amorphous In-Ga-Zn oxide (In:Ga:Zn = 5:1:6), In atom (bonded to 6 O at 2.15 to 2.32 Å), defect-free, quenched sample 1 by LAK on r2SCAN geometries (remark: such values missed their lab check, which had only other elements; a learned potential made the glass) → quadrupole coupling constant C_Q of ¹¹⁵In 106 MHz
hydrogen-covered germanium (001) 2×1 surface, neutral Si atom on Ge's site, in-plane supercell area 1.28 nm² by r2SCAN+rVV10 (remark: this method missed its lab check) → ΔE_seg (L9 → L1, surface layer), <0 favourable -0.13 eV, segregation energy to the 2nd atomic layer from the 9th (negative = energetically favored) 0.00 eV, third-layer segregation energy between the dimer rows, referenced to the ninth layer, negative if favourable 0.03 eV, segregation energy to the 3rd atomic layer from the 9th, under a dimer row (negative = energetically favored) -0.03 eV, segregation energy from layer 9 to layer 4 (between dimer rows), negative if favorable 0.04 eV, energy change on moving the atom from the ninth to the fourth layer, beneath a dimer row -0.04 eV